{"formula": "TiAl2Cl8", "sg": "C2/c", "case": "neutral V_Al, simulation box of 44 atoms", "xc": "r2SCAN+D3(BJ)", "mean outward shift of the defect site's first shell of neighbours [Å]": 0.266, "largest shift of a host atom [Å]": 1.452}
{"formula": "Zr2Ge", "sg": "P-62m", "case": "(10-10) surface, 12.8 Å film", "xc": "DFT-r2SCAN", "density of states within about 0.2 eV of the Fermi level [states/eV per atom]": 0.804}
{"formula": "YRhAu2", "sg": "P4/mmm", "case": "neutral Ar_i, simulation box of 32 atoms", "xc": "DFT-HSE06", "density of states within about 0.4 eV of the Fermi level [states/eV per atom]": 0.264}
{"formula": "Mg3Ni2In2", "sg": "R-3m", "case": "(11-20) surface, 11.2 Å film", "xc": "BEEF-vdW", "remark": "doubtful: it includes the strain energy of another functional's geometry", "surface energy [J/m²]": 0.9}
{"formula": "HfSeH2", "sg": "R-3m", "case": "freestanding sheet, layer number N = 1", "xc": "rVV10", "formation energy [eV per atom]": -0.7}
{"formula": "Zr2Pd3NiAl2", "sg": "P3m1", "xc": "DFT-r2SCAN", "lattice constant a [Å]": 4.231, "lattice constant c [Å]": 8.492, "density [g/cm³]": 7.749, "mean distance to the nearest neighbour [Å]": 2.596, "shortest distance between two atoms [Å]": 2.512}
{"formula": "ThTlTe2Br(110) surface", "sg": "P21/m", "case": "8.0 Å thin film", "xc": "r2SCAN+SOC", "electron affinity [eV]": 4.1}
{"formula": "RbLiPbCl6", "sg": "P312", "xc": "DFT-r2SCAN", "electron effective mass [electron masses]": 1.22}